DFT results

| Formula | Symmetry | Case | Theory | Remark | Result |
|---|---|---|---|---|---|
| CdCu<sub>2</sub>O<sub>4</sub> | I4<sub>1</sub>/a | - | r2SCAN | - | formation energy -0.87 eV per atom |
| cubic Laves phase Al<sub>2</sub>La | Fd-3m | (110) facet | r2SCAN | - | surface energy 1.16 J/m² |
| MgHf5N6 | C2/m | dilute Lu solute | r2SCAN | - | heat of solution of Lu -2.41 eV; heat of solution of Lu at saturation 0.11 eV; change of volume by one atom of Lu 5.2 Å³ |
| GeSi7 | P-43m | - | r²SCAN, without spin-orbit coupling, over all directions | - | electron effective mass 0.39 electron masses |
| KRbCO<sub>3</sub> | C2/c | - | derived from HSE06, and from the study of self-trapping (r²SCAN, with the carrier's self-interaction removed), with any spin-orbit correction | - | computed band gap, with any spin-orbit shift, less the depth of the self-trapped hole's level 3.60 eV |
| YSb<sub>3</sub>O<sub>9</sub> | P2<sub>1</sub>/m | - | HSE06 | - | computed least direct gap 3.41 eV |
| AlCuLi<sub>2</sub> | F-43m | (110) facet | r2SCAN | - | surface energy 1.01 J/m² |
| NaSrP | P-62m | (10-11) surface | r2SCAN | - | surface energy 0.70 J/m² |
| Ruddlesden-Popper Ti<sub>3</sub>Ca<sub>4</sub>O<sub>10</sub> | - | neutral O monovacancy (VO) | r2SCAN | - | change of the net moment by a vacancy 0.10 μB |
| Sn<sub>6</sub>Mn<sub>6</sub>Y | P6/mmm | - | r2SCAN | - | energy of the cheapest swap of two unlike atoms 1.45 eV |
| AlCu<sub>2</sub>Sm | P6<sub>3</sub>/mmc | - | r2SCAN | 4f moments left out | magnetic moment 0.00 μB per atom |
| Pd<sub>5</sub>CaGe<sub>2</sub> | I4/mmm | - | r2SCAN | - | volume 16.2 Å³ per atom |
| MgHf4N5 | I4/m | - | r²SCAN+rVV10 | - | bulk modulus 263 GPa |
| ordered CdTe<sub>0.2</sub>Se<sub>0.8</sub> | R3m | (11-26) facet | r2SCAN | - | surface energy 0.48 J/m² |
| ZnLuCsS<sub>3</sub> | Cmcm | - | r2SCAN | - | computed least direct gap 3.17 eV |
| Zn<sub>2</sub>AgBO<sub>4</sub> | I-42m | (102) facet | r2SCAN | - | ionization energy 5.82 eV |